Calculated properties

At the r²SCAN level, YNiRhGe2 (#119) shows a magnetic moment per atom of 0.00 Bohr magnetons per atom. According to HSE06, Li3Fe2RhO6 (#12) has a maximum absolute local magnetic moment on Fe (atomic-sphere integration) of 4.04 μB and a maximum absolute local magnetic moment on O (atomic-sphere integration) of 0.22 μB. According to r²SCAN, BaNb2O6 (barium metaniobate) (#51) has an electron effective mass along b of 0.32 mₑ, a c-axis electron effective mass of 0.86 mₑ and a me* along a of 24 mₑ. At the r2SCAN+U level, Ba4Mn3CmO12 (#12) shows a Cm 5f PDOS per atom integrated over occupied states of 6.9, a center of gravity of occupied Cm 5f states relative to the valence band edge Ev of -1.83 eV, an O 2p electron count per atom (filled states) of 5.0 and a centre of gravity of the occupied O 2p states with respect to the top of the valence band of -2.54 eV. According to r²SCAN, MgNbIrCu (#216) has an ε′(633 nm) of -0.76 and an absorptive part ε2 of the complex permittivity for 633 nm light of 32. According to r²SCAN, ScTiSe3 (C2/m) has a principal component of the electric field gradient at the scandium site of 0.67 ×10²¹ V/m², an EFG asymmetry parameter η at the Sc site of 0.09, a magnitude of the Sc quadrupole coupling constant of 3.54 MHz, a highest pure quadrupole resonance frequency of scandium of 0.758 MHz, a principal component of the electric field gradient at the titanium site of -3.32 ×10²¹ V/m² and an EFG asymmetry parameter η at the Ti site of 0.58. At the r²SCAN level, TiNb2Sn (#131) shows a PDOS(EF) of titanium 3d orbitals per eV per atom of Ti of 1.35, a PDOS(EF) of niobium 4d orbitals per eV per atom of Nb of 1.32, a PDOS(EF) of tin 5s orbitals per eV per atom of Sn of 0.026 and a PDOS(EF) of tin 5p orbitals per eV per atom of Sn of 0.25. At the r²SCAN level, BaZnAl (#187) shows an average QTAIM charge of Ba of 1.19 e, an average QTAIM charge of Zn of -1.19 e and an average QTAIM charge of Al of -0.01 e. According to r2SCAN shifted to the HSE06 gap, Cu2MgSe2 (R-3m) has a RI at 589 nm (polarization ⊥ c) of 3.00 and a refractive index nc at 589 nm of 3.14. According to r²SCAN, Zr3Si (#86) has a cell volume per atom of 20.7 A^3/atom. According to r²SCAN, Ba2Pd4AgGe3 (P-4m2) has a C11 of 116 GPa, a C12 of 55.4 GPa, a C13 of 77.3 GPa, a C33 of 106 GPa, a C44 of 29.0 GPa and a C66 of 11.9 GPa. At the r²SCAN level, Pb3Zr2TiO9 (Cm) shows a bulk modulus −V(∂P/∂V) of 119 GPa. According to r²SCAN, Ca2ZrTiN4 (P2/m) has a magnitude of the Ti quadrupole coupling constant of 6.76 MHz and a highest pure quadrupole resonance frequency of titanium of 1.32 MHz. At the r2SCAN+U level, Rb2VOF4 (#33) shows a formation energy per atom of -3.04 eV per atom. According to r²SCAN, BaLaIn (P4/nmm) has a magnetic moment per atom of 0.00 Bohr magnetons per atom. At the r2SCAN shifted to the HSE06 gap level, SiPN3 (#4) shows a lowest photon energy with direct absorption coefficient α_dir ≥ 1 μm⁻¹ of 5.89 eV, a computed absorption edge offset above Eg of 0.11 eV, a lowest photon energy with direct absorption coefficient α_dir ≥ 10 μm⁻¹ of 6.59 eV, a linear absorption coefficient (direct transitions, 589 nm) of 0.00 per μm and an ideal solar cell efficiency for a 0.5 μm thick absorber with direct absorption only of 0.0 %. According to r²SCAN, AcMoN3 (C2/c) has a N 2p electron count per atom (filled states) of 3.9 and a centre of gravity of the occupied N 2p states with respect to the top of the valence band of -1.97 eV. According to r²SCAN, ScHf5Si4 (P4/m) has a B0 of 141 GPa. At the r²SCAN level, La2AgAu3 (#44) shows a ρλ product along the least favorable axis of 23.1 ×10⁻¹⁶ Ω m². According to HSE06, Y4PdSi3 (#25) has a computed VBM–CBM gap of 0.00 eV. At the r2SCAN+rVV10 level, Co2PdTe3 (P21/m) shows a cell volume per atom of 22.4 A^3/atom. At the r²SCAN level, SrRhGa (Pnma) shows a ħω_p of 3.24 eV, a vF,rms of 4.54 ×10⁵ m/s, a ρ0 × λ of 22.6 ×10⁻¹⁶ Ω m², a smallest intraband plasma frequency of 2.03 eV, a largest intraband plasma frequency of 3.80 eV and a ρλ along the most favorable axis of 16.7 ×10⁻¹⁶ Ω m². According to r2SCAN+U, Li4Mn3FeO8 (#166) has an effective mass of electrons of 3.40 mₑ. According to HSE06, Li3Dy2HoSe6 (#12) (remark: 4f levels left out) has a computed VBM–CBM gap of 2.36 eV. At the r2SCAN+rVV10 level, Hg3NpSe2Cl6 (C2/m) shows an electron effective mass along b of 4.4 mₑ, an effective mass of electrons at an angle of 3° to [10−1] of 4.6 mₑ and an electron m* at 20° relative to the a–b plane normal of 19 mₑ. At the r2SCAN+rVV10 level, Si(NH2)2F2 (#12) shows an effective mass of electrons at an angle of 9° to [101] of 0.47 mₑ, an electron effective mass along b of 0.50 mₑ and an effective electron mass at 21° to the c direction of 0.54 mₑ. At the r²SCAN level, Zr5Rh6Zn (#71) shows a Zr 4d electron count per atom (filled states) of 2.9, a barycentre of the filled part of the Zr 4d band referenced to the Fermi energy of -3.18 eV, a Rh 4d electron count per atom (filled states) of 8.4, a barycentre of the filled part of the Rh 4d band referenced to the Fermi energy of -3.20 eV, a Zn 3d electron count per atom (filled states) of 10 and a barycentre of the filled part of the Zn 3d band referenced to the Fermi energy of -7.35 eV. At the r2SCAN+U level, Sr3Mn2TcO9 (P-3m1) shows a μ0M of 0.39 T and a spin polarization at EF of -38 %. At the r²SCAN level, FeCo2Ga4 (#139) shows a μ0M of 0.028 T and a spin polarization at EF of -64 %. At the r²SCAN level, YAg2BiSe4 (#10) shows an average QTAIM atomic volume of Ag of 20.0 Å^3, an average QTAIM atomic volume of Y of 15.4 Å^3, an average QTAIM atomic volume of Bi of 23.3 Å^3 and an average QTAIM atomic volume of Se of 29.4 Å^3. At the r2SCAN+rVV10 level, CeGaTe2 (#11) shows a formation energy per atom of -1.17 eV per atom. At the r²SCAN level, Sr2Cu4Zn5 (#12) shows an average QTAIM atomic volume of Sr of 20.0 Å^3, an average QTAIM atomic volume of Cu of 18.0 Å^3 and an average QTAIM atomic volume of Zn of 19.4 Å^3.